Compound, Symmetry, Method, Remark, Formation energy per atom [eV per atom]
PdCo2P2O8, P21/c, PBE+U, -, -2.0
Hf2Si2SO7, Cm, PBE, -, -2.8
Ge4S2SeTe, Pmmm, PBE, -, -0.1
TiSn3Se8, R-3m, vdW-DF-cx, doubtful: it includes the strain energy of another functional's geometry, -0.5